Calculated properties

When O interstitial defect in the vicinity of the orthorhombic Hf0.5Zr0.5O2(100)/a-Al2O3 interface (0.6 Å into the orthorhombic Hf0.5Zr0.5O2 from interface 1, bonded to 1 Al + 1 Hf + 1 O + 1 Zr at charge +2, bonded to 1 Al + 1 Hf + 1 Zr at charge -2) is calculated with TASK (remark: one site in one model; a metastable level in HSE06; the defect moves or rebonds away from this site; the same calculation in HSE06 missed its lab check), the (+2/+1) charge transition level above the VBM of orthorhombic Hf0.5Zr0.5O2 is 0.68 eV, the (0/-1) charge transition level above the VBM of orthorhombic Hf0.5Zr0.5O2 is 1.54 eV and the (-1/-2) charge transition level above the VBM of orthorhombic Hf0.5Zr0.5O2 is 1.48 eV.
We ran rev-vdW-DF2 on the band of the symmetric C-H stretch of CH3 bonded to C (4 modes per cell) at the reacting site after the step O-SiMe3* + [AlMe2(OiPr)]2 → O-Al2Me3(OiPr)2* + SiMe4 (earlier: SiMe3(NMe2) binds at O-H and loses NMe2 as HNMe2) on α-cristobalite SiO2(101) with 4.9 single silanols per nm² (1.6 nm² cell) (remark: the product may have lower forms) and found that its mean internuclear distance r of the bonds taking part in the stretch is 1.102 Å.
We ran r²SCAN on an O atom (bonded to 3 Ga; 3.55 Å from the defect) at an O vacancy holding one H (charge +1; as H on metal; the missing O was bonded to 1 In and 2 Ga; nearest metals Ga at 1.9 Å, In at 2.2 Å, Ga at 2.3 Å, Ga at 3.1 Å and Ga at 3.7 Å) in indium gallium oxide (amorphous, 1 In per 2 Ga) (remark: not checked against measurements; a learned potential made the glass; without the cell's charged background, about 0.2 eV higher per unit of positive charge; with the core hole its sign may differ) and found that its O 1s binding energy shift without final-state effects, relative to the O average in the defect-free film is 0.53 eV and its initial-state O 1s core-level binding energy shift relative to the same atom in the defect-free structure is 0.06 eV.
We ran harmonic transition-state theory on optB88-vdW//rev-vdW-DF2 on conversion of surface-bound Mo((CH3)3CN)2Cl2 into Mo(CH3C(CH2)(CH3)N)((CH3)3CN)Cl2* and an adsorbed H atom on a (110) molybdenum surface with 14.3 coadsorbed Zn atoms per nm² (periodic surface cell of 1.75 square nanometres) (remark: the same calculation in rev-vdW-DF2 missed its lab check on clean surfaces' barriers; may be too fast, as any rise to the separated fragments isn't counted) and found that its log10 of the reactive sticking coefficient at 300 °C is -7.2.
We ran DD-RSH-CAM on Na at the Al position (NaAl) in ordered In0.25Al0.75P (space group P-43m) (ordered phase of the alloy) and found that its distance between Na and its nearest neighbor Al in the +4 charge state is 2.58 Å, its off-centre displacement of the Na atom at charge +4 is 2.50 Å, its distance between Na and its nearest neighbor P in the +1 charge state is 2.72 Å, its off-centre displacement of the Na atom at charge +1 is 0.22 Å, its distance between Na and its nearest neighbor P in the 0 charge state is 2.65 Å and its off-centre displacement of the Na atom at charge 0 is 0.31 Å.
When O vacancy with added H near the amorphous HfO2/amorphous Al2O3 interface (0.9 Å deep in a-HfO2, measured from interface 1) is calculated with HISS (remark: one site in one model; its depth differs with its charge; not checked against measurements), the Eb(H) at EF = EC of a-HfO2 (vs. free H atom, Eb > 0 means bound) is 3.79 eV.
When the ligand transfer F* + SiCl4 → Cl* + SiFCl3, which hands Cl to a top Zr atom (originally bonded to 6 F; already with 2 Cl in place of as many F) on β-ZrF4(100) (1.54 nm² cell) is calculated with HSE06-D3(BJ)//r2SCAN+rVV10 (remark: not checked against measurements), the initial-state adsorption energy E_ads (negative values indicate binding) is -0.62 eV and the reaction energy to the adsorbed products, referenced to the separated reactants, excluding desorption is 0.23 eV.
We ran HSE06 on r2SCAN geometries on an O atom (bonded to 2 Ga and 1 Zn; 3.01 Å from the defect) at an O vacancy (charge 0; the missing O was bonded to 3 Ga; nearest metals Ga at 1.5 Å, Ga at 1.6 Å, Ga at 2.1 Å, Ga at 3.6 Å and Ga at 3.7 Å) in gallium zinc oxide (amorphous, 5 Ga per 1 Zn) (remark: such values missed their lab check; a learned potential made the glass) and found that its ¹⁷O C_Q is 5.73 MHz.
When Ag diffusion via vacancies in wolfram (space group Pm-3n) (substitutional on the W site, paired with V_W) is calculated with RPBE on r2SCAN geometries (remark: not checked against measurements), the migration energy for three-dimensional diffusion is 2.96 eV, the energy of the highest solute–vacancy exchange transition state above the lowest-energy solute–vacancy pair is 1.70 eV and the vacancy–solute binding energy, positive for attraction is 0.42 eV.
We ran r²SCAN on vacancy-compensated Ga-doped Pca2₁ ZrO2, Ga on 6.25% of cation sites and vacancies on 1.56% of O sites (in-plane cell vectors of the polar phase's (001) plane scaled by -2% biaxial strain, own orientation of lowest energy, one special quasi-random Zr30Ga2O63 cell) (remark: not checked against measurements) and found that its energy relative to the polar o-phase (Pca2_1) film is -17.7 meV per formula unit.
We ran r2SCAN+rVV10 on the clean p(2×2)-reconstructed Ge(100) surface with asymmetric (buckled) dimers after uptake of 7.8 I atoms/nm² (in-plane supercell area: 1.28 nm2) (remark: a rebuilt layer, which a real surface needn't reach; from a provisional projection) and found that its mean I-Ge ICOHP for added I bonded to 1 Ge is -4.82 eV and its mean ICOBI per I–Ge bond, added I with 1 Ge neighbors is 0.91.
When Mg on Al's site next to interstitial H in wurtzite AlN (space group P63mc) (net spin 1 μB at charge +1 and 0 μB at charge 0) is calculated with r2SCAN + one-dimensional multiphonon theory with HSE06 coupling (remark: one charge would lose its carrier to a band; such values missed their lab check badly, and real capture can be far faster), the direct nonradiative multiphonon hole capture cross section at T = 300 K, initial charge state 0 is 3.5e-18 cm².
When the reaction O-InEt2* + H2O → O-InEt(OH)* + C2H6 (co-reactant's ligand exchange; following O-H* + InEt3 → O-InEt2* + C2H6; the grafted In is bonded to one O and two OH of the surface) on β-Ga2O3(010), hydroxylated, terminal OH 5.8 nm⁻², bridging OH 5.8 nm⁻² (1.37 nm² simulation cell) is calculated with ωB97M-V//r2SCAN+rVV10 (remark: r2SCAN+rVV10 missed its lab check on barriers; a higher saddle may lie on the way; a lower path may exist; the saddle covers only a later part of the step), the energy barrier measured from the adsorbed state is 1.05 eV and the relative energy of the transition state (zero = separated reactants) is 0.32 eV.
We ran HSE06 ΔSCF on r2SCAN+rVV10 geometries on a Cl atom (in Cl3Si; bonded to Si, and to Zn of the surface) of the adsorbed product of the step SiCl3* → SiCl2* + Cl* (earlier: Si2Cl6 dissociates at its bond to SiCl3; SiCl3 = trichlorosilyl) on bare wurtzite ZnO(10-10) (coverage 0.75 per nm²) (remark: its lab check passed, but had no case like this; the product may have lower forms) and found that its Cl 2p3/2 BE (vs. E_vac of the adsorbate-free surface, one-point calibration to experiment) is 204.59 eV.
When Co migration by the vacancy mechanism in theta-TaN (space group P-6m2) (path: the lowest for long-range travel within one plane, on Ta's site, paired with a vacancy of Ta) is calculated with RPBE (remark: a rival form or path lies close; not checked against measurements), the activation volume for migration (positive when the barrier increases with pressure) is 3.8 Å3, the rate of change of the diffusion barrier with equibiaxial tensile strain in the (001) plane is -164 meV/%, the minimum strain derivative of the migration barrier over orientations, uniaxial stress along [100] (tensile strain positive) is -107 meV/% and the (∂Em/∂ε)_max over orientations, uniaxial stress along [100], tension positive is 40 meV/%.
When the reaction GeH3SiH3(g) + H* → SiH3* + GeH4(g) (exchange with a surface group; the molecule's Si atom gives one of its own H atoms to the leaving group, and takes the surface's) at a surface Si atom on H-terminated Si(111) (computational cell spanning 1.15 nm^2) is calculated with transition-state theory on HSE06-D3(BJ)//r2SCAN+rVV10 (remark: not checked against measurements), the log10 of the reaction rate per free site (s⁻¹) from the gas phase at 1 Torr and 400 °C is -9.3, the log10 of the reaction rate per free site (s⁻¹) from the gas phase at 1 Torr and 600 °C is -6.6, the log10 of the reaction rate per free site (s⁻¹) from the gas phase at 1 Torr and 800 °C is -4.8, the log10 of the reaction rate per free site (s⁻¹) from the gas phase at 1 Torr and 1000 °C is -3.6, the log10 of the rate constant (s⁻¹) for reaction from the adsorbed state at 400 °C is -1.3 and the log10 of the rate constant (s⁻¹) for reaction from the adsorbed state at 600 °C is 1.8.
We ran RPBE//r2SCAN+rVV10 on the reaction 1/2 I2(g) → I(surface) on initially bare Ir(100), after adsorbing 0.9 I per nm² (1.18 nm² cell) (remark: r2SCAN+rVV10 missed its lab check) and found that its average reaction energy from zero to this coverage is -1.80 eV.
When the second transition state in the aqueous cleavage of the Si-H bond of Si(OH)-H on an edge of a ten-atom cage cut from silicon and capped with H, as on a (100) face (a cluster model of silicon) by OH⁻ with N(CH3)4⁺ (3 further explicit waters, etchant at 1 mol/L, its parts already together, associative path; at this point: Si-H breaks and H transfer) is calculated with ωB97M-V/SMD//B3LYP-D4, the Wiberg bond order between the central Si and the leaving H is 0.13, the q_IAO(central Si) is 1.07 e and the partial charge on the leaving hydrogen from intrinsic atomic orbital analysis is -0.49 e.
We ran transition-state theory with Eckart tunneling on r2SCAN-D4//ωB97X-D3(BJ) on the gas-phase silylation GeH4 + SiH2Cl2 → GeH3SiHCl2 + H2 (remark: not checked against measurements) and found that its decadic logarithm of the reaction rate constant in cm³ per molecule per second at 100 °C in the high-pressure limit is -45.9, its decadic logarithm of the reaction rate constant in cm³ per molecule per second at 200 °C in the high-pressure limit is -39.0, its decadic logarithm of the reaction rate constant in cm³ per molecule per second at 300 °C in the high-pressure limit is -34.4 and its decadic logarithm of the reaction rate constant in cm³ per molecule per second at 400 °C in the high-pressure limit is -31.1.
We ran r²SCAN on a Zn atom (bonded to 4 O; 3.64 Å from the defect) at an O vacancy (charge 0; the missing O was bonded to 2 In and 1 Zn; nearest metals In at 1.7 Å, In at 2.2 Å, Zn at 2.4 Å, In at 3.0 Å and In at 3.1 Å) in amorphous In-Ga-Zn oxide (In:Ga:Zn = 2:1:3) (remark: not checked against measurements; a learned potential made the glass; with the core hole its sign may differ) and found that its Zn 1s binding energy shift without final-state effects, relative to the Zn average in the defect-free film is 0.27 eV and its initial-state Zn 1s core-level binding energy shift relative to the same atom in the defect-free structure is 0.02 eV.
When Au migration by the vacancy mechanism in Pd2Si (space group P-62m) (on Pd's site, paired with a vacancy of Pd) is calculated with r²SCAN (remark: not checked against measurements), the vacancy–solute binding energy, positive for attraction is 0.05 eV.
When HF2⁻-mediated Ta–O bond scission in the Ta2O5 model cluster TaO(OH)2-OTaO(OH)2 in water (plus 6 explicit H2O, etchant conc. 1 M, route beginning with attachment of the incoming group to the metal) is calculated with LC-ωPBE-D3(BJ)/SMD//B3LYP-D4 (remark: this method missed its lab check; the change with temperature is unreliable; rough, as its top isn't a saddle; the metal has fewer neighbors than in many solids, so may react far more easily than its film; the metal may hold too few waters; ωB97M-V's barriers on metals are below measured ones; forms with a further bridge, which can be much lower, were left out), the log10 k (Eyring, per bond, k in s⁻¹, 80 °C, 1 M etchant) is 2.9.
When the reaction Ru(dmbd)(CO)3(g) + 17/3 O3(g) → Ru(s) + 6 CO2(g) + 3 CO(g) + 5 H2O(g) (dmbd: 2,3-dimethylbutadiene) is calculated with rev-vdW-DF2 (remark: this method missed its lab check, putting depositions too far uphill), the reaction energy (electronic) is -39.72 eV, the ΔG at 200 °C with each gas at 1 bar is -44.56 eV, the ΔG at 300 °C with each gas at 1 bar is -45.57 eV and the ΔG at 400 °C with each gas at 1 bar is -46.58 eV.
We ran LC-ωPBE-D3(BJ)/SMD//B3LYP-D4 on the aqueous cleavage of the Ge-Ge bond of GeH2-Ge on an edge of a ten-atom cage cut from germanium and capped with H, as on a (100) face (a cluster model of germanium) by HF2⁻ (direct reaction in 1 M etchant without forming an adduct, 3 extra explicit solvent waters) (remark: this method missed its lab check; no saddle was found, so a constrained structure stands in for it) and found that its free energy of the first TS referenced to the isolated reactants, Ge-F forming, Ge-Ge breaking, 2 H transferred, T = 25 °C is 172.9 kJ/mol.
We ran DD-PBE0 on HSE06 geometries on a H interstitial adjacent to Al at the Ti position (H_i–Al_Ti) in rutile (titanium(IV) oxide) (charge +1, spin 1/2, about C1 symmetry, nucleus: O with 2 Ti at 1.86 to 2.06 Å and 1 Al at 1.90 Å, 2.66 Å from the atom with the most spin) and found that its isotropic ¹⁷O hyperfine constant A_iso is -5.86 MHz, its ¹⁷O anisotropic hfi parameter (A∥ − a)/2 is -6.32 MHz, its ¹⁷O quadrupolar coupling constant CQ is -1.92 MHz and its spin density integrated over the atom's Voronoi cell is 0.036 electrons.
We ran r2SCAN+rVV10 on rev-vdW-DF2 geometries on an ordered monolayer of the phosphonic acid C8H19O3P (R-PO(OH)2 → RPO3H* + ½ H2, R = octyl) on clean Re(0001) (packing density 3.81 molecules/nm², 1 per supercell) (remark: this kind of calculation missed its lab check; such changes were mostly too negative) and found that its work function shift relative to the uncoated surface is -2.49 eV.
We ran r2SCAN+rVV10 on C54-type TiSi2(001), clean and reconstructed, after N adsorption at 5.1 nm⁻² (in-plane supercell area: 1.57 nm2) (remark: a rebuilt layer, which a real surface needn't reach; from a provisional projection) and found that its mean ICOHP of the intact back bonds to Si, Ti before the modification (surface Si bonded to 1 N of the added atoms) is -2.44 eV and its mean ICOHP of the intact back bonds to Si, Ti after the modification (surface Si bonded to 1 N of the added atoms) is -2.36 eV.
We ran r2SCAN+rVV10//rev-vdW-DF2 on CH3C(O)CHCCH2 adsorbed on Si-terminated PtSi(011) (axes b < a < c) precovered with 15.8 Si per nm² (1.58 nm² cell) (remark: the same calculation in rev-vdW-DF2 missed its lab check on clean surfaces; the surface itself rearranges; the search may have missed a lower arrangement of the layer) and found that its binding energy to the surface (negative if bound) is -3.40 eV and its E_ads − E_ads(clean surface), positive if weaker is 0.38 eV.
We ran HSE06 on r2SCAN geometries on an O atom (bonded to 4 Zn; 2.87 Å from the defect) at an O vacancy holding two H (charge 0; as two H on metals; the missing O was bonded to 1 In, 1 Ga and 2 Zn; nearest metals In at 2.1 Å, Zn at 2.1 Å, Zn at 2.1 Å, Ga at 2.5 Å and Zn at 3.4 Å) in amorphous InGaZnO_x (In/Ga/Zn molar ratio 1/1/2) (remark: such values missed their lab check; a learned potential made the glass) and found that its ¹⁷O C_Q is 2.34 MHz.
We ran r2SCAN ΔSCF on HSE06 geometries on an O atom (bonded to 2 Si at 1.63 to 1.66 Å with an angle of 131°; 1.5 Å from the defect's centre; 5.4 Å into the amorphous SiO2 from the interface) at interstitial H (charge +1; 4.1 Å into the amorphous SiO2 from the interface) in a stack of bilayer of a-SiO2 on top of a-InGaZnO4 (remark: atoms' shifts narrowly missed their lab check; one small model of the interface) and found that its O 1s binding energy shift with respect to the same atom without the defect is 1.60 eV.
We ran r2SCAN+rVV10 on the reaction Si-O + HBr → Si-Br + H-O of one molecule with one Si-O bond in glassy La2Si2O7 (transition state for one 1.66 Å Si–O bond chosen for a low TS energy, attacked Si bonded to 4 O, leaving O bonded to 2 Si with a bond angle of 123°) (remark: a learned potential made the glass; other bonds change too; the highest of 2 saddles) and found that its interatomic distance from the attacked Si center to the leaving-group O is 1.99 Å, its d(Si–Br) between the attacked atom and the Br from the molecule is 2.61 Å, its Br(molecule)–H(transferred) distance is 2.17 Å and its O(leaving)–H(transferred) distance is 0.98 Å.
We ran HSE on a vacancy on the Ga sublattice adjacent to S at the N position (VGa–SN) in wurtzite gallium mononitride (space group P63mc) (spin magnetic moments of 1 and 0 μB in charge states -1 and -2, respectively) and found that its (−1/−2) double acceptor level above the valence band is 1.88 eV and its (−1/−2) double acceptor level below the conduction band is 1.33 eV.